With DFT-r2SCAN, we obtain for a C-for-H substitution (C_H) in a sheet of LuHCl (1 in 8) a substitution energy of 1.60 eV.
With r2SCAN+SOC, we obtain for a Hf-for-Zr substitution (Hf_Zr) in orthorhombic ZrTa3C4 in Pmmm, #47 (1 in 4) a substitution energy of -0.18 eV.
With TM, we obtain for a W-for-Zr substitution (W_Zr) in orthorhombic HfZr2TiSi8 in Amm2, #38 (1 in 8) (remark: doubtful: it includes the strain energy of another functional's geometry) a substitution energy of 2.56 eV.
With r2SCAN+SOC, we obtain for an Au-for-Pd substitution (Au_Pd) in L12 PdCu3 (1 in 8) a substitution energy of 0.05 eV.